| Formula | Space group | System | Functional | Remark | Result |
|---|---|---|---|---|---|
| ordered In0.5Al0.5S0.75Se0.25 | - | 2D sheet | PBEsol | doubtful | ionization energy 6.27 eV |
| SnAgPd2 | Fm-3m | (110) face, 4.5-Å-thick slab | HSE06 | - | calculated band gap 0.00 eV |
| ordered Ga0.5Al0.5N | Cm | neutral Vac(N) defect (site 2 of 6), supercell size: 36 atoms | r²SCAN | - | calculated widest gap near the Fermi level 2.394 eV; calculated gap between filled and empty levels 0.181 eV |
| Zn2Au2LaBa | P-3m1 | Ga(Zn) defect, 1 of 8 replaced | AM05 | - | density of states within about 0.4 eV of the Fermi level 0.698 states/eV per atom |
| Al2InP2As | Cm | (010) face, 10.0-Å-thick slab | r²SCAN | - | surface energy 0.86 J/m2 |
| AgHoTe2 | P-421m | - | HSE06 | doubtful | calculated band gap 1.53 eV |
| ordered Ba0.75Ca0.25Se | P4/mmm | neutral Vac(Ba) defect (site 1 of 2), supercell size: 32 atoms | r²SCAN | - | mean outward shift of the defect site's first shell of neighbours 0.145 Å; largest shift of a host atom 0.275 Å |
| BaMg2O3 | Immm | - | rigid-ion Morse (force field) | - | volume 13.3 Å³/atom |
| Ag2LaSi2 | I4/mmm | (100) face, 8.5-Å-thick slab | LDA | - | density of states within about 0.2 eV of the Fermi level 0.499 states/eV per atom |
| AlCs2F5 | P4/mmm | - | LDA | - | bulk modulus 39 GPa |
| SnGe5S3Te3 | P1 | Li(Ge) defect (site 3 of 5), 1 of 10 replaced | PET-OMat-S (machine-learned potential) | doubtful: it relaxed to a cell whose proportions differ from the given one's by over 8% | substitution energy -1.77 eV |
| Zn3Se2Te | P63mc | (10-10) face, 10.6-Å-thick slab | PBEsol | - | electron affinity 3.92 eV |